CSi2O6 (C2); mBJ; average electron effective mass 0.60 m₀
monoclinic ordered Sn0.125Si0.875C (Cm, no. 8), applied [001]–[010] shear of +1.5%; DFT-r2SCAN; average electron effective mass 0.35 m₀
W3MoSe8 (P-6m2), +1% biaxial strain in the (0001) plane, other dimensions held; DFT-PBEsol; average electron effective mass 0.51 m₀
monoclinic Ca2Mg4AsBi3 (Cm, no. 8); DFT-PBE; average electron effective mass 0.05 m₀
monoclinic GeSn2N4 (P2_1/m, no. 11), ε_[001] = +2%, uniaxial; DFT-r2SCAN; average electron effective mass 0.14 m₀
tetragonal lutetium niobate (P-4m2, no. 115), at the lattice parameters of ScNbO4; DFT-PBEsol (remark: doubtful); average electron effective mass 0.56 m₀
orthorhombic TiSi2O6 (C222, no. 21); mBJ (remark: doubtful); average electron effective mass 6.44 m₀
monoclinic KSbS2 (C2/c, no. 15), applied [001]–[010] shear of +1.12%; DFT-PBE; average electron effective mass 0.49 m₀
Na4MoWO8 (F-43m), +1.2% uniaxial strain along [110]; DFT-r2SCAN (remark: doubtful); average electron effective mass 7.96 m₀
ZnPb2O3 (zinc lead oxide), nanosheet; DFT (LDA); average electron effective mass 0.45 m₀
trigonal TaLi2OF5 (P3_1, no. 144); DFT-PBE (remark: doubtful); average electron effective mass 7.75 m₀
orthorhombic KBiHf2O6 (potassium bismuth hafnium oxide) (Pmm2, no. 25), ε_[100] = +3%, uniaxial; DFT-r2SCAN; average electron effective mass 1.32 m₀
CuPt-ordered In0.5Ga0.5P; mBJ; average electron effective mass 0.14 m₀; vs expt.: In0.5Ga0.5P (partially ordered, R3m): electron mass = 0.08 m_e (film, from linear shift of interface free-electron to acceptor line in GaAs/In0.5Ga0.5P heterostructure, magneto-photoluminescence)
monoclinic Cd2ZnCl6 (cadmium zinc chloride) (C2/m, no. 12), (010) biaxial strain, ε = -0.8%; DFT (LDA); average electron effective mass 0.31 m₀
trigonal ordered Cd0.5Zn0.5S (P3m1, no. 156), (0001) biaxial strain, ε = +4.5%; DFT-PBE; average electron effective mass 0.13 m₀
defect chalcopyrite mercury thiogallate, ε_[001] = +1%, uniaxial; SCAN; average electron effective mass 0.21 m₀
monoclinic Sn4NF4Cl (Cm, no. 8); DFT (LDA); average electron effective mass 0.29 m₀
monoclinic CdSn2O3 (cadmium tin oxide) (C2/m, no. 12), ε_[010] = -1.2%, uniaxial; r2SCAN+D3(BJ)-ATM; average electron effective mass 0.44 m₀
rhombohedral ordered Sn0.5Si0.5C (R3m, no. 160); LAK; average electron effective mass 0.32 m₀
rhombohedral InGaO3 (indium gallium oxide) (R32, no. 155); DFT-PBE; average electron effective mass 0.16 m₀
monoclinic InGaS3 (indium gallium sulfide) (C2/m, no. 12); DFT-r2SCAN; average electron effective mass 0.15 m₀
orthorhombic ScPb2TaO6 (scandium lead tantalum oxide) (Pmm2, no. 25); DFT-PBEsol; average electron effective mass 0.32 m₀
trigonal Al3P2As (P3m1, no. 156), applied [11-20]–[1-100] shear of +3.38%; PBE+D3; average electron effective mass 0.33 m₀
La2YAl3O9 (Cmmm); AM05; average electron effective mass 0.53 m₀
rhombohedral KBiO2 (potassium bismuth oxide) (R-3m, no. 166), at the lattice parameters of RbBiO2; DFT-PBEsol; average electron effective mass 0.34 m₀
titanium dioxide(B), (001) biaxial strain, ε = +3%; GFN1-xTB (tight binding) (remark: doubtful); average electron effective mass 2.84 m₀; vs expt.: unstrained TiO2 (anatase, I41/amd): electron mass = 1 m_e (single crystal)
monoclinic cesium dihydrogen arsenate (P2_1/m, no. 11), ε_[100] = +1%, uniaxial; mBJ; average electron effective mass 0.84 m₀
InAl3P2As2 (Pm), +2.4% biaxial strain in the (001) plane; DFT-PBE; average electron effective mass 0.14 m₀
monoclinic YSc2AlN4 (yttrium scandium aluminum nitride) (Cm, no. 8), (100) biaxial strain, ε = -0.75%; DFT-r2SCAN; average electron effective mass 0.30 m₀
MgCdTe2 (P3m1); WC; average electron effective mass 0.11 m₀
orthorhombic Si2GeO6 (C222, no. 21), (010) biaxial strain, ε = +2%; PBE+D3(BJ); average electron effective mass 0.55 m₀
ZrSi5N8 (R-3m); DFT-PBE; average electron effective mass 0.48 m₀